First-principles data

An O atom (in C5H5FeO3; bonded to 2 O) of the adsorbed product of the step O-Fe(C5H5)* + O3 → O-Fe(C5H5O3)* (earlier: FeCp2 binds at O-H and loses Cp as CpH) on α-cristobalite SiO$_2$ (101) with silanol number α$_{OH}$ = 4.9 nm⁻² (single silanols) (coverage 0.61 per nm²) was studied in r2SCAN on r2SCAN+rVV10 geometries (remark: the product may have lower forms), where its Bader charge of O (ground state) equals -0.06 e.

The H–Sr complex (H$_{i}$–Sr$_{Hf}$) in monoclinic hafnium(IV) oxide (charge -1) was studied in DFT-r2SCAN, where its Bader charge of O (one atom 3.0 Å from the defect's centre) equals -1.36 e, its Bader charge of O (one atom 3.1 Å from the defect's centre) equals -1.37 e, its Bader charge of Hf (one atom 3.1 Å from the defect's centre) equals 2.63 e, its Bader charge of O (one atom 3.3 Å from the defect's centre) equals -1.32 e, its Bader charge of O (one atom 3.4 Å from the defect's centre) equals -1.34 e and its Bader charge of O (mean over 2 atoms 3.6 Å from the defect's centre) equals -1.32 e.